Computed values

Compound, Symmetry, System, Functional, Remark, Magnetic moment [μB per atom]
CoAu₅, Cmmm, -, r²SCAN-L, not the ground state, 0.3
HfFeIrZn, F-43m, on the lattice of TiFeIrZn, MS-B86bl, -, 0.1